According to r2SCAN+rVV10//rev-vdW-DF2, the surface reaction CHC(CH)O* + O* ⟶ CHC(C)O* + OH* on the Ru(10-15) slab (remark: not checked against measurements) has a ΔEr (each adsorbed species calculated separately) of 0.05 eV.
According to optB88-vdW//rev-vdW-DF2, the dissociation of adsorbed MoO(OH)I2 into adsorbed MoO2I2 and H on Mo(110) (remark: this method puts whole depositions too far uphill) has a ΔEr (each adsorbed species calculated separately) of -1.03 eV.
According to HSE06-D3(BJ)//r2SCAN+rVV10, the reaction O-H* + MoOCl4 → O-MoOCl3* + HCl at a full inhibitor layer of ethanol (bound by EtOH + OH* → C2H5O* + H2O; 3.4 per nm²), less one molecule per cell, on amorphous SiO2 film surface with an areal OH density of 4.1/nm² (in-plane cell area 1.45 nm²) (remark: not checked against measurements; one patch of a glass that a learned potential made; the slab has a lower form) has a final-state energy with products adsorbed, relative to reactants at infinite separation of -0.45 eV.
At the optB88-vdW//rev-vdW-DF2 level, the reaction Ir(cod)* → Ir(cyclo[CCH2CH2CHCHCH2CH2CH])* + H* on Ir(111) (cod: 1,5-cyclooctadiene) (remark: this method puts whole depositions too far uphill) shows a ΔEr (each adsorbed species calculated separately) of -0.05 eV.
At the r2SCAN+rVV10//rev-vdW-DF2 level, the reaction CH2CHC* → CHCHC* + H* on Si-terminated hexagonal MoSi2(10-11) (remark: not checked against measurements) shows a ΔEr (each adsorbed species calculated separately) of -0.36 eV.
According to ωB97M-V//r2SCAN+rVV10 with a CCSD(T) cluster correction, the reaction O-H* + O-AlCl2* → (O)2AlCl* + HCl (later ligand exchange; following O-H* + AlCl3 → O-AlCl2* + HCl; the grafted Al is bonded to one O and one OH of the surface) on Si(100)-(2×1) with OH-Si-Si-H dimers, all oriented the same way along the row (in-plane supercell area 1.18 nm²) (remark: not checked against measurements) has an E_rxn to fully separated products of 1.53 eV, a pre-desorption reaction energy (to adsorbed products) of 1.05 eV and a desorption energy of the gaseous product of 0.49 eV.
According to rev-vdW-DF2//r2SCAN+rVV10, the reaction [C6H6N]* + HfI4 → I* + [C6H6N]HfI3 at a full inhibitor layer of aniline (bound by aniline + OH* → C6H6N* + H2O; 4.2 per nm²), less one molecule per cell, on amorphous HfO2 with 6.7 OH per nm² (1.19 nm² cell) (remark: not checked against measurements; in the adsorbed product the ligand only bridges to the surface; one patch of a glass that a learned potential made) has a final-state energy with products adsorbed, relative to reactants at infinite separation of 0.18 eV.
At the RPBE//rev-vdW-DF2 level, the reaction WH(Cp)* → W(Cp)* + H* on W(110) (remark: this method puts whole depositions too far uphill) shows a ΔEr (each adsorbed species calculated separately) of 0.05 eV.
According to r2SCAN+rVV10//rev-vdW-DF2, the reaction cyclo[CH(SiH)CHCHCHCH]* → cyclo[CH(Si)CHCHCHCH]* + H* on Si-terminated C49-TiSi2(021) (axes a < c < b) (remark: not checked against measurements) has a ΔEr (each adsorbed species calculated separately) of 0.02 eV.